MnNa<sub>2</sub>O<sub>8</sub>SrV<sub>2</sub> in P2<sub>1</sub>/c
functional: r²SCAN
remark: the magnetic order is undecided
net moment: 0.36 μB per atom

NNa<sub>2</sub>Ni in P2/c
functional: r²SCAN
net moment: 0.00 μB per atom

Li<sub>2</sub>MgO<sub>4</sub>Si in Pc
functional: PBE
net moment: 0.00 μB per atom

BiClSe in Pnma
functional: r2SCAN+rVV10
net moment: 0.00 μB per atom

La2ScGa3 in P63/mmc
functional: r²SCAN
net moment: 0.00 μB per atom

AsHSi in P2<sub>1</sub>3
functional: r2SCAN+rVV10
net moment: 0.00 μB per atom

CaNpF5 in Cc
functional: r²SCAN
net moment: 0.00 μB per atom

AsLaPt in I4/mmm
functional: PBE
net moment: 0.00 μB per atom

LaMn<sub>2</sub>O<sub>6</sub>Sr in I4/mmm
functional: r²SCAN
net moment: 0.70 μB per atom

La2IrI2 in R-3m
functional: r2SCAN+rVV10
net moment: 0.00 μB per atom

Li<sub>2</sub>O<sub>2</sub>Pd in Immm
functional: PBE
net moment: 0.00 μB per atom

K2NaVOF5 in I4mm
functional: r²SCAN
net moment: 0.10 μB per atom

Cl<sub>8</sub>Pd<sub>3</sub> in C2/m
functional: r2SCAN+rVV10
net moment: 0.00 μB per atom

RbSbZn in C2/m
functional: r2SCAN+rVV10
net moment: 0.00 μB per atom

GeLiN<sub>2</sub> in Pna2<sub>1</sub>
functional: HSE06
net moment: 0.25 μB per atom

CsNa3Th2F12 in P-1, no. 2
functional: r²SCAN
net moment: 0.00 μB per atom

ordered Na<sub>1.6</sub>Li<sub>0.4</sub>O in R-3m
functional: r²SCAN
net moment: 0.00 μB per atom

Br<sub>2</sub>Mn in R-3m
functional: r2SCAN+rVV10
net moment: 0.00 μB per atom

Ca<sub>3</sub>PbSe<sub>4</sub> in P4/mmm
functional: vdW-DF-cx
net moment: 0.00 μB per atom

BeCs<sub>2</sub>HfO<sub>4</sub> in I-4
functional: r²SCAN
net moment: 0.00 μB per atom

NbRuTi<sub>2</sub> in P4/nmm
functional: r²SCAN
net moment: 0.00 μB per atom

Al<sub>3</sub>Fe<sub>8</sub>V<sub>5</sub> in Pm-3m
functional: r²SCAN
net moment: 0.00 μB per atom

W4MnFeB4 in P4/m
functional: r²SCAN
net moment: 0.00 μB per atom

TiNiCuAl in F-43m
functional: PBE
net moment: 0.00 μB per atom

LiV8O16 in P1
functional: r2SCAN+U
net moment: 0.36 μB per atom

Ge<sub>2</sub>MgN<sub>2</sub> in P-3m1
functional: r2SCAN+rVV10
net moment: 0.00 μB per atom

Ag<sub>2</sub>CaLa in Fm-3m
functional: r²SCAN
net moment: 0.00 μB per atom

NiTaW in P4/nmm
functional: PBE
net moment: 0.00 μB per atom

F<sub>6</sub>MnNi in C2/m
functional: r2SCAN+U
net moment: 0.62 μB per atom
experiment: F6MnNi (LiSbF6 type, R-3): saturation moment per atom 0.569 μB (4.2 K, magnetization vs 1/H)

CaFeH<sub>6</sub>Rb<sub>2</sub> in Fm-3m
functional: PBE
net moment: 0.00 μB per atom

AuHfPd in P4/nmm
functional: r²SCAN
net moment: 0.00 μB per atom

GePbS<sub>3</sub> in Cmce
functional: r²SCAN
net moment: 0.00 μB per atom